Simulation summary

oxygen vacancy in amorphous indium–antimony oxide (In:Sb atomic ratio 5:1) (mean over sites) was studied in DD-PBE0 (remark: a learned potential made the glass; not checked against measurements), where its lowest vacancy hopping barrier for a single hop in the +2 charge state equals 0.56 eV.